With r²SCAN, we obtain for InAlP2 (space group P-4m2) in which Mg replaces 6.25% of the In atoms (6.8×10²⁰ cm⁻³) (ordered alloy, periodically repeated neutral dopants, lattice constants fixed at the undoped r2SCAN values) (remark: not checked against measurements) a mean linear lattice strain if the cell were freed of -0.059 %, a lattice strain along c if the cell were freed of 0.326 %, a lattice strain perpendicular to c if the cell were freed of -0.251 %, a linear lattice strain per dopant density of -0.87 Å³ and a calculated change in the band gap from the dopants' lattice strain alone of -0.023 eV.

Calculations on a surface Mo atom (bonded to H and 10 Mo, and to C of the adsorbate; level with the adsorbate-free surface's top heavy atom) beside intact adsorbed MgCp2 on bare (110)-oriented molybdenum surface (θ = 0.89 nm⁻²) with PBEsol ΔSCF on r²SCAN+rVV10 geometries (remark: its lab check passed, but had no case like this; partly dissociated, with a bond stretched by over 18%) yield a core-level Mo 3d5/2 binding energy (from the Fermi level, calibrated to one measured line) of 227.70 eV and a core-level Mo 3d5/2 binding-energy shift (relative to the substrate's own line) of -0.19 eV.

With DD-r²SCAN, we obtain for the Bi_Ge-Bi_Ge complex in germanium (most stable geometry for each charge state) a relaxation volume (charge 0) of 32.5 Å³, a slope of the formation energy with tensile biaxial strain in the (001) plane (charge 0) of -195 meV/%, a slope of the formation energy with tensile strain under uniaxial stress along [110] (charge 0, minimum over orientations) of -107 meV/% and a slope of the formation energy with tensile strain under uniaxial stress along [110] (charge 0, maximum over orientations) of -84 meV/%.

Calculations on SiH2I2 on Si-terminated C54 TiSi2(111) with preadsorbed CH3 (10.3 nm⁻²) (1.36 nm² surface supercell) with r²SCAN+rVV10//rev-vdW-DF2 (remark: the same calculation in rev-vdW-DF2 missed its lab check on clean surfaces; the surface itself rearranges; the layer rearranges into a lower form than its reference; a pose with a barely broken bond is lower; an adsorbed state may be short-lived; it may split as it lands; the layer has a lower arrangement that the search missed; may include a further rebuilding of the surface; it binds differently on the clean surface) yield a change in adsorption energy from the clean surface (positive if weaker) of 0.04 eV.

Calculations on H_O (one H on an O site) in amorphous In-Ga-Mg oxide with In:Ga:Mg = 1:1:1 with HSE06 (relaxed in HSE06) (remark: a learned potential made the glass; not checked against measurements) yield a standard deviation over sites of the lowest single-hop barrier (charge +1, from H on metal to a hydroxyl) of 0.29 eV and a standard deviation over sites of the lowest single-hop barrier (charge +1, H moves among the metals) of 0.64 eV.

Calculations on an In atom (bonded to 5 O at 2.03 to 2.26 Å; 3.2 Å from the defect's centre; 0.2 Å into the amorphous InGaZnO4 from the interface) at an O vacancy (charge +2; 1.9 Å into the amorphous HfO2 from the interface) in a stack of amorphous HfO2 on amorphous InGaZnO4 with PBEsol ΔSCF on HSE06 geometries (remark: atoms' shifts narrowly missed their lab check; one small model of the interface; includes a wider rearrangement of the stack; atoms move off their sites; the defect has rebonded away from its first site) yield a core-level In 3d binding-energy shift (relative to the mean line inside the amorphous InGaZnO4 without the defect) of 0.30 eV, an initial-state part of the In 3d shift (relative to the mean line inside the amorphous InGaZnO4 without the defect) of 0.33 eV and a final-state (screening) part of the In 3d shift (relative to the mean line inside the amorphous InGaZnO4 without the defect) of -0.03 eV.

With PBEsol ΔSCF on r²SCAN+rVV10 geometries, we obtain for an N atom (bonded to 2 C and Ga; accepting an H bond from O) of intact adsorbed Ga(NMe2)3 on amorphous InGaZnO4 surface with OH at an areal density of 6.9 nm⁻² (θ = 0.86 nm⁻²) (remark: its lab check passed, but had no case like this; one small patch, and a learned potential made the glass; the surface is metastable, as it has a lower form; a bond of the surface opens) a core-level N 1s binding energy (from the vacuum level of the adsorbate-free surface, calibrated to one measured line) of 403.49 eV.

Calculations on ZnTe (F-43m) with Ga on 6.25% of the Zn sites (1.1×10²¹ cm⁻³) (periodic array of neutral dopants, at the undoped r2SCAN+rVV10 lattice, no spin-orbit coupling) with LAK on r²SCAN geometries (remark: not checked against measurements; its carriers are neither clearly free nor bound) yield a magnetic moment per dopant of 1 μB, a magnetic moment on Ga of 0.27 μB and a magnetic moment on Ga's neighbors of 0.39 μB.

With rev-vdW-DF2, we obtain for the SnSe2(1L)/In2Te3(1L) stack (polar In2Te3, α-In2Se3 prototype) (SnSe2 (2×2) rotated 30° on the four-coordinate face of the polar monolayer (√3×√3), the latter strained to match and polarized toward the interface) (remark: not checked against measurements; rough, as the gap is nearly or fully closed; sensitive to the choice of valence shells) an interlayer binding energy of 13.59 meV/Å² and an interlayer spacing between the facing atomic planes of 3.430 Å.

With ωB97M-V/SMD//B3LYP-D4, we obtain for the fourth transition state in the aqueous cleavage of the Si-O bond of SiF3-OGa(OH)2(H2O) (a cluster model of a silicate of Ga) by H3PO4 (3 further explicit waters, etchant at 1 mol/L, associative path; at this point: 2 H transfers) a Si-O Wiberg bond order (bond to the leaving group) of 0.46, an intrinsic atomic orbital charge on the central Si of 1.94 e and an intrinsic atomic orbital charge on the leaving O of -0.82 e.

With HSE06 (relaxed in HSE06), we obtain for interstitial H in amorphous In-Ga oxide (In:Ga = 2:1) (180-atom sample no. 5, Fermi level at the conduction band minimum, against ½H2) (remark: a learned potential made the glass; not checked against measurements) a formation energy at the most stable site (charge -1, as a hydroxyl beside two trapped electrons) of 0.53 eV.

Calculations on an α-In2Se3-type monolayer of Ga2SeTe2 (Te-Ga-Se-Ga-Te from the bottom) (in a form with both metals fourfold, on the polar form's lattice) with LDA (remark: not checked against measurements; the gap closes away from the polar form, so it's sensitive to the k-mesh) yield an energy relative to the polar form of -8.04 meV per 5-atom cell.

Calculations on vacancy-mediated bismuth diffusion in Ru2Al3 (space group No. 139) (starting from an Bi_Ru–V_Ru pair, whose minimum-energy arrangement puts Bi on the Al sublattice) with PBEsol on r²SCAN geometries (remark: not checked against measurements; the host rearranges differently round the pair and the lone vacancy) yield a solute-vacancy binding energy (positive if they attract) of 0.72 eV.

With r²SCAN+rVV10, we obtain for the band of the symmetric W-F stretch of F bonded to W (one mode per cell) at the reacting site after the step WF5* → WF4* + F* (earlier: WF6 dissociates at its bond to F) on Ru(0001) with no preadsorbed species (1.0 nm² supercell) (remark: the product may have lower forms) a mean length of the stretching bonds of 1.847 Å and a Cartesian force constant between the bond's two atoms (along the bond) of 27.5 eV/Å².

With rev-vdW-DF2, we obtain for the surface reaction CHCO_ads → CHC_ads + O_ads on single-crystal Rh(100) (remark: this method missed its lab check) an activation barrier from the adsorbed reactant of 1.77 eV.

Calculations on the aqueous SiH(GeH3)(OH)-GeH3 + HF + H3O⁺ reaction (Si–Ge cleavage, SiGe cluster model) (3 extra explicit H2O, [preassociated etchant] = 1 M, associative mechanism) with ωB97M-V/C-PCM//B3LYP-D4 (remark: this method missed its lab check; ωB97M-V's barriers for Ge and SiGe are far above those from measured etch rates) yield a Gibbs energy barrier at 25 °C (largest rise from the reactants or any minimum reached first) of 117.0 kJ/mol and a log10 of the Eyring rate per bond in s⁻¹ (25 °C, 1 mol/L of preassociated etchant) of -7.7.